Calculated properties

α-cristobalite SiO2(101) with 4.9 × 10¹⁴ Si-H cm⁻², etch step (*O)3SiH + HF(g) + H2O(g) → (*O)2SiHF + *OH + H2O(g) (HF breaking the Si-O back bond, with H2O as the proton's relay), 1.63 nm² cell / r²SCAN+rVV10 (remark: charges from the smooth valence density) / atoms-in-molecules charge on the reacting silicon atom in the transition structure 3.13 e / atoms-in-molecules charge on the reacting fluorine atom in the transition structure -0.85 e